Computed values

Formula & Case & Method & Result \\
\hline
β-Si3N4(0001) with 6.0 F and 6.0 NH per nm² & surface N atom (bonded to H and 2 Si; 1.3 Å below the surface's top heavy atom; one of 9 alike) & r2SCAN+rVV10 & bond distance R(N–H) 1.01 Å; minimum N–Si bond length 1.69 Å; largest bond length d(N–Si) 1.71 Å \\
pristine ruthenium (0001) substrate & N atom (bonded to 3 H, and to Ru of the surface) of intact adsorbed NH3, coverage 0.99 per nm² & r2SCAN+rVV10 & bond distance R(N–H) 1.02 Å; adsorbate–substrate bond distance d(N–Ru) 2.20 Å; height z (z = 0 at the top heavy atom of the adsorbate-free surface) 2.2 Å \\